Computed values

Compound; Case; Method; Remark; Surface stress along the cell's 5.62 Å edge (positive if tensile) [N/m]; Surface stress perpendicular to the cell's 5.62 Å edge (positive if tensile) [N/m]; Magnitude of the shear surface stress along the cell's 5.62 Å edge [N/m]
free-standing ZrO2 slab (parent phase: non-polar orthorhombic Pbcn, orientation: (101), cation layers: 8); orientation given for a 5.0 × 5.6 × 5.2 Å bulk cell, each surface carrying 2 adsorbed H2O per 41 Å²; r2SCAN+rVV10; "not checked against measurements; the Pbcn crystal isn't quite a minimum; it may have no barrier to the lower form; only metastable"; 5.13; 1.51; 1.06